Computed values

With vdW-DF2, we obtain for Ti12Zn11CoN4 (space group R-3m) a mean density of states in a window of roughly ±0.4 eV centred on E$_F$ of 0.754 states/eV per atom.
Calculations on N3 Nb2 Zr1 (space group P$\bar{6}$m2) with PBEsol yield a mean density of states in a window of roughly ±0.4 eV centred on E$_F$ of 0.302 states/eV per atom.
Calculations on Ir3 Pt1 Si4 Zr2 (space group P$\bar{4}$m2) with HSE06 yield a mean density of states in a window of roughly ±0.4 eV centred on E$_F$ of 0.273 states/eV per atom.
Calculations on Cr1 Ni3 (space group P6$_3$/mmc) with vdW-DF-cx yield a mean density of states in a window of roughly ±0.4 eV centred on E$_F$ of 1.304 states/eV per atom and a largest atomic spin magnetic moment of 1.906 μB.
With PBEsol, we obtain for a Vac$_{\mathrm{N}}$ (q = 0) center (next to 4 Ti) in N2 Ti1 W1 (space group P3m1) (32-site supercell) a mean density of states in a window of roughly ±0.4 eV centred on E$_F$ of 0.592 states/eV per atom.
Calculations on Ag1 Cr4 Se6 Te2 Zn1 (space group R3m) with r2SCAN yield a mean density of states in a window of roughly ±0.4 eV centred on E$_F$ of 0.286 states/eV per atom, an electron spin polarization in an energy window around E$_F$ of 41.92 %, a largest atomic spin magnetic moment of 3.115 μB and a Cr$_4$AgZnTe$_8$–Cr$_4$AgZnSe$_8$ mixing energy (F$\bar{4}$3m endmembers as reference) of 16.43 meV atom⁻¹.
Calculations on Co3 Fe1 Ir4 (space group C2/m) with LDA yield a mean density of states in a window of roughly ±0.4 eV centred on E$_F$ of 1.476 states/eV per atom, an electron spin polarization in an energy window around E$_F$ of 0.81 % and a largest atomic spin magnetic moment of 2.370 μB.
Calculations on a Hf$_{\mathrm{Zr}}$ center in Ni4 P2 Zr1 (space group P4$_2$/mnm) (on 1 of 4 sublattice sites) with LDA (remark: doubtful: the average over energy may be far from the value at the Fermi level itself, and can even change the other way) yield a mean density of states in a window of roughly ±0.4 eV centred on E$_F$ of 0.698 states/eV per atom.
Calculations on Co1 Cu2 Pd6 (space group Immm) with PBEsol yield a mean density of states in a window of roughly ±0.4 eV centred on E$_F$ of 1.270 states/eV per atom, an electron spin polarization in an energy window around E$_F$ of -36.47 %, a largest atomic spin magnetic moment of 2.073 μB and a CoPd$_8$–CoCu$_8$ mixing energy (I4/mmm endmembers as reference) of -26.93 meV atom⁻¹.
Calculations on a Ge$_{\mathrm{Sn}}$ center in Ir2 La1 Sb1 Sn1 (space group Cmme) (on 1 of 6 sublattice sites) with r2SCAN+SOC yield a mean density of states in a window of roughly ±0.4 eV centred on E$_F$ of 0.559 states/eV per atom.
Calculations on a Ga$_{\mathrm{Sn}}$ center in Ag1 Au1 Sn4 (space group C2/m) (on 1 of 16 sublattice sites) with HSE06 yield a mean density of states in a window of roughly ±0.4 eV centred on E$_F$ of 0.357 states/eV per atom.
With LDA (VWN), we obtain for Ba2CaRuO6 (space group Fm-3m) (remark: not the ground state) a mean density of states in a window of roughly ±0.4 eV centred on E$_F$ of 0.502 states/eV per atom, an electron spin polarization in an energy window around E$_F$ of 31.77 % and a largest atomic spin magnetic moment of 0.807 μB.
With PBEsol, we obtain for a neutral Ge-on-Al antisite (next to 1 Al and 2 Ge) in Sr3Al2SnGe (space group Imm2) (35-atom cell) a mean density of states in a window of roughly ±0.4 eV centred on E$_F$ of 0.377 states/eV per atom.
Calculations on a Vac$_{\mathrm{Ge}}$ (q = 0) center in Ca2 Ge1 Pt2 (space group Fdd2) (30-site supercell) with r2SCAN+D3(BJ)-ATM yield a mean density of states in a window of roughly ±0.4 eV centred on E$_F$ of 0.349 states/eV per atom.
With r2SCAN+rVV10, we obtain for Ag1 Au1 Bi2 Sr2 (space group P$\bar{4}$m2) a mean density of states in a window of roughly ±0.4 eV centred on E$_F$ of 0.095 states/eV per atom.
With r2SCAN, we obtain for Zr3Ta5C8 (space group Cm) a mean density of states in a window of roughly ±0.4 eV centred on E$_F$ of 0.262 states/eV per atom.